Computed values

Calculations on Zr4Ti2TaBi (Amm2, #38) with HSE06 hybrid DFT yield a calculated band gap of 0.00 eV.